Simulation summary

compound & space group & system & method & V/N [Å³ per atom] \\
\hline
C3S2 & Cmce & - & rVV10 & 20.3 \\
Ba2CdTeO6 & R-3 & +2.4% biaxial strain in the (0001) plane & r2SCAN+D3(BJ)-ATM & 15.0 \\
Y2PtCu & Fm-3m & - & GGA-PBEsol & 20.3 \\
BaSr7Si16 & Pm & - & PET-OMat-S (machine-learned potential) & 26.4 \\
ordered In0.6Al0.4As & R3m & +1.5% uniaxial strain along [0001] & MACE-MPA-0 (machine-learned potential) & 27.2 \\
NbTa2Mo5 & I4/mmm & - & PET-OMAD-S (machine-learned potential) & 16.1 \\
La2LiCuSi2 & P-6m2 & - & r2SCAN+D4 & 22.1 \\
Mg2Pd & P-3m1 & - & r2SCAN+rVV10 & 17.2 \\